DFT results

At the DFT-r2SCAN level, the Y 3d core level of Y13Ru2 in P-1 (reference: yttrium, in space group 194) shows a binding energy E_B (E_F = 0) of 155.99 eV, a BE shift of 0.19 eV, a ΔBE (initial-state contribution) of 0.17 eV and a final-state contribution to the CLS of 0.03 eV. According to DFT-r2SCAN, B 1s core-level photoemission in tetragonal V3B2 in P4/mbm, No. 127 (reference: ZrB2, in space group 191) has a binding energy E_B (E_F = 0) of 186.63 eV, a BE shift of -1.27 eV, a ΔBE (initial-state contribution) of -1.02 eV and a final-state contribution to the CLS of -0.25 eV. According to DFT-r2SCAN, the W 4f core level of TiWN2 in P4/mmm (reference: tungsten, in space group 229) has a binding energy E_B (E_F = 0) of 32.41 eV, a BE shift of 1.01 eV, a ΔBE (initial-state contribution) of 1.51 eV and a final-state contribution to the CLS of -0.51 eV. At the DFT-HSE06 level, Ni 2p3/2 core-level photoemission in orthorhombic LaNiIn4 in Cmcm, No. 63 shows a binding energy E_B (E_F = 0) of 850.24 eV. At the DFT-r2SCAN level, the C 1s core level of ScRh3C in Pm-3m (reference: graphite, in space group 194) shows a binding energy E_B (E_F = 0) of 284.59 eV, a BE shift of 0.19 eV, a ΔBE (initial-state contribution) of 1.46 eV and a final-state contribution to the CLS of -1.28 eV. At the DFT-r2SCAN level, Cu 2p core-level photoemission in tetragonal NiCu in P4/nmm, No. 129 (reference: copper, in space group 225) shows a binding energy E_B (E_F = 0) of 932.65 eV, a BE shift of -0.05 eV, a ΔBE (initial-state contribution) of 0.01 eV and a final-state contribution to the CLS of -0.05 eV. According to DFT-HSE06, Rh 3d5/2 core-level photoemission in orthorhombic CaRh2Ga3 in Cmcm, No. 63 has a binding energy E_B (E_F = 0) of 305.12 eV. According to DFT-HSE06, Sb 3d5/2 core-level photoemission in hexagonal SrPtSb in P-6m2, No. 187 has a binding energy E_B (E_F = 0) of 524.53 eV. At the DFT-r2SCAN level, Fe 2p core-level photoemission in hexagonal Zr6FeAl2 in P-62m, No. 189 (reference: LaFePO, in space group 129) shows a binding energy E_B (E_F = 0) of 706.86 eV, a BE shift of 0.06 eV, a ΔBE (initial-state contribution) of 0.03 eV and a final-state contribution to the CLS of 0.03 eV. At the DFT-r2SCAN level, N 1s core-level photoemission in cubic Ti3WN4 in Pm-3m, No. 221 (reference: TiN, in space group 225) shows a binding energy E_B (E_F = 0) of 397.57 eV, a BE shift of 0.40 eV, a ΔBE (initial-state contribution) of 0.46 eV and a final-state contribution to the CLS of -0.06 eV. According to DFT-HSE06, O 1s core-level photoemission in cubic Y3MgO in Pm-3m, No. 221 has a binding energy E_B (E_F = 0) of 530.71 eV. According to DFT-r2SCAN, Co 2p core-level photoemission in rhombohedral Nb7Co6 in R-3m, No. 166 (reference: CoTe2, in space group 164) has a binding energy E_B (E_F = 0) of 778.31 eV, a BE shift of 0.25 eV, a ΔBE (initial-state contribution) of 0.69 eV and a final-state contribution to the CLS of -0.44 eV.